Computed values

Task: estimate the r²SCAN+U result for triclinic Mn2V4O13 (P-1, no. 2).
Answer: formation energy per atom -2.21 eV per atom

Q: What does r²SCAN+rVV10 give for monoclinic NbI3Br (C2, no. 5)?
A: The mean atomic volume is 34.8 Å³/atom.